crystal; symmetry; functional; remark; energy of mixing from Sc3BiN and Sc3BiC in the Pm-3m structure [meV/atom]
Sc9Bi3C2N; P-3m1; optB88-vdW; doubtful: it includes the strain energy of another functional's geometry; -0.489